β-Ga₂O₃/β-(Al₀.₃₇₅Ga₀.₆₂₅)₂O₃ (substrate: β-Ga₂O₃(001)); a dielectric-dependent hybrid+SOC; conduction band discontinuity ΔEc (positive if higher in β-(Al0.375Ga0.625)2O3): 0.633 eV; computed bandgap of β-Ga₂O₃: 5.041 eV; computed bandgap of β-(Al0.375Ga0.625)2O3: 5.714 eV
InAs/InAlAs (In fraction 0.8125) (substrate: InAs(110)); HSE06+SOC; conduction band discontinuity ΔEc (positive if higher in In₀.₈₁₂₅Al₀.₁₈₇₅As): 0.178 eV; valence band discontinuity ΔEv (positive if higher in InAs): 0.059 eV; computed bandgap of InAs: 0.300 eV; computed bandgap of In₀.₈₁₂₅Al₀.₁₈₇₅As: 0.537 eV
In₀.₄₃₇₅Al₀.₁₂₅Ga₀.₄₃₇₅As/AlAsSb (Sb fraction 0.0625) (substrate: AlAs₀.₆₈₇₅Sb₀.₃₁₂₅(001)); HSE06+SOC; conduction band discontinuity ΔEc (positive if higher in AlAs₀.₉₃₇₅Sb₀.₀₆₂₅): 0.427 eV; valence band discontinuity ΔEv (positive if higher in In₀.₄₃₇₅Al₀.₁₂₅Ga₀.₄₃₇₅As): 0.309 eV; computed bandgap of In₀.₄₃₇₅Al₀.₁₂₅Ga₀.₄₃₇₅As: 0.928 eV; computed bandgap of AlAs₀.₉₃₇₅Sb₀.₀₆₂₅: 1.664 eV
In₀.₆₈₇₅Al₀.₃₁₂₅As₀.₉₃₇₅P₀.₀₆₂₅/In₀.₅Ga₀.₅As₀.₆₈₇₅Sb₀.₃₁₂₅ (substrate: InP(110)); HSE06+SOC; conduction band discontinuity ΔEc (positive if higher in In₀.₅Ga₀.₅As₀.₆₈₇₅Sb₀.₃₁₂₅): -0.158 eV; valence band discontinuity ΔEv (positive if higher in In₀.₆₈₇₅Al₀.₃₁₂₅As₀.₉₃₇₅P₀.₀₆₂₅): -0.558 eV; computed bandgap of In₀.₆₈₇₅Al₀.₃₁₂₅As₀.₉₃₇₅P₀.₀₆₂₅: 1.083 eV; computed bandgap of In₀.₅Ga₀.₅As₀.₆₈₇₅Sb₀.₃₁₂₅: 0.367 eV
BiScO₃/Sr₀.₅Pb₀.₅Zr₀.₂₅Ti₀.₇₅O₃ (substrate: BiScO₃(001)); a dielectric-dependent hybrid+SOC (remark: this method failed a lab check: barrier for electrons); conduction band discontinuity ΔEc (positive if higher in Sr₀.₅Pb₀.₅Zr₀.₂₅Ti₀.₇₅O₃): -0.766 eV
InAs/GaPSb (Sb fraction 0.9375) (substrate: InAs(001)); HSE06+SOC; conduction band discontinuity ΔEc (positive if higher in GaP₀.₀₆₂₅Sb₀.₉₃₇₅): 0.829 eV; valence band discontinuity ΔEv (positive if higher in InAs): -0.550 eV; computed bandgap of InAs: 0.300 eV; computed bandgap of GaP₀.₀₆₂₅Sb₀.₉₃₇₅: 0.579 eV
KNbO₃/SrZrO₃ (substrate: KNbO₃(001)); a dielectric-dependent hybrid+SOC (remark: this method failed a lab check: barrier for electrons); conduction band discontinuity ΔEc (positive if higher in SrZrO₃): 2.562 eV
In₀.₁₈₇₅Al₀.₅Ga₀.₃₁₂₅Sb/In₀.₆₂₅Ga₀.₃₇₅As₀.₈₁₂₅Sb₀.₁₈₇₅ (substrate: InAs(001)); HSE06+SOC; conduction band discontinuity ΔEc (positive if higher in In₀.₆₂₅Ga₀.₃₇₅As₀.₈₁₂₅Sb₀.₁₈₇₅): -1.212 eV; valence band discontinuity ΔEv (positive if higher in In₀.₁₈₇₅Al₀.₅Ga₀.₃₁₂₅Sb): 0.269 eV; computed bandgap of In₀.₁₈₇₅Al₀.₅Ga₀.₃₁₂₅Sb: 1.111 eV; computed bandgap of In₀.₆₂₅Ga₀.₃₇₅As₀.₈₁₂₅Sb₀.₁₈₇₅: 0.168 eV
GaN/In0.25Al0.375Ga0.375N on GaN(0001); HSE06+SOC; conduction band discontinuity ΔEc (positive if higher in In₀.₂₅Al₀.₃₇₅Ga₀.₃₇₅N): -0.260 eV; computed bandgap of GaN: 3.223 eV; computed bandgap of In₀.₂₅Al₀.₃₇₅Ga₀.₃₇₅N: 2.917 eV
ZnCdS (Zn fraction 0.375)/Hg₀.₀₆₂₅Zn₀.₇₅Mg₀.₁₈₇₅S (substrate: ZnSe(001)); HSE06+SOC; conduction band discontinuity ΔEc (positive if higher in Hg₀.₀₆₂₅Zn₀.₇₅Mg₀.₁₈₇₅S): 0.544 eV; valence band discontinuity ΔEv (positive if higher in Zn₀.₃₇₅Cd₀.₆₂₅S): -0.045 eV; computed bandgap of Zn₀.₃₇₅Cd₀.₆₂₅S: 2.429 eV; computed bandgap of Hg₀.₀₆₂₅Zn₀.₇₅Mg₀.₁₈₇₅S: 2.928 eV
LaScO₃/K₀.₅Na₀.₅NbO₃ (substrate: CaZrO₃(001)); a dielectric-dependent hybrid+SOC (remark: this method failed a lab check: barrier for electrons); conduction band discontinuity ΔEc (positive if higher in K₀.₅Na₀.₅NbO₃): -3.084 eV
In₀.₂₅Ga₀.₇₅As₀.₂₅P₀.₇₅/GaAs (substrate: GaAs(001)); HSE06+SOC; conduction band discontinuity ΔEc (positive if higher in GaAs): -0.183 eV; valence band discontinuity ΔEv (positive if higher in In₀.₂₅Ga₀.₇₅As₀.₂₅P₀.₇₅): -0.269 eV; computed bandgap of In₀.₂₅Ga₀.₇₅As₀.₂₅P₀.₇₅: 1.757 eV; computed bandgap of GaAs: 1.304 eV